Computed values

We ran PBE0 on a defect pair of a N-on-B antisite and Be replacing B in hexagonal BN and found that its transition level above valence band (+1/0) is 1.88 eV and its transition level above valence band (0/-1) is 3.65 eV. When F replacing S in Dy2OS2 (P21/c) (reduced coordinates (0.18, 0.63, 0.58), position 4e) is calculated with DFT-HSE06 (remark: 4f levels left out), the transition level above valence band (+1/0) is 3.45 eV and the transition level below conduction band (+1/0) is 0.09 eV. When N replacing O in K2NiF4-type Sr2HfO4 (4c lattice site at (0, 0.5, 0) in reduced coordinates) is calculated with r2SCAN with HSE06 band edges (remark: further charges may be stable; The perfect crystal gains by a distortion that a defect or a carrier set off in another calculation, so it is probably unstable at 0 K, and these numbers are for the undistorted form), the unpaired electrons (charge +3) is 2, the unpaired electrons (charge +2) is 1, the unpaired electrons (charge +1) is 0.00, the unpaired electrons (charge 0) is 1 and the unpaired electrons (charge -1) is 0.00. We ran r2SCAN+rVV10 with HSE06 band edges on I replacing Te in lanthanum gallium telluride (LaGaTe2) (P21/m) (reduced coordinates (0.7, 0.25, 0.42), position 2e) and found that its transition level above valence band (+1/0) is 1.52 eV and its transition level below conduction band (+1/0) is 0.00 eV. When a (110) slab of rock-salt CaO (half a layer of CaO termination above CaO, from the bulk band edges) is calculated with DFT-r2SCAN, the ionization potential is 4.42 eV. When a (010) slab of Mn3NiIr4 intermetallic (Pmmm) (MnNiIr2 termination above Mn2Ir2 and, on the other side, Mn2Ir2 termination above MnNiIr2) is calculated with DFT-r2SCAN, the mean surface energy is 2.81 J/m² and the mean tensile surface stress averaged over directions is 2.0 N/m. We ran DFT-r2SCAN on a defect pair of Nb replacing Zr and Cl replacing O in monoclinic ZrO2 and found that its metastable transition level above valence band (+4/+3) is -0.22 eV and its metastable transition level above valence band (+3/+2) is -0.40 eV. We ran DFT-r2SCAN on the (0001) surface of Sr4Mn3Ge3O15 (P63/m) (ending in Sr4Ge3O9 over Mn3O6 and, on the other side, ending in Mn3O6 over Sr4Ge3O9) and found that its mean surface energy is 1.15 J/m² and its mean tensile surface stress averaged over directions is 1.4 N/m.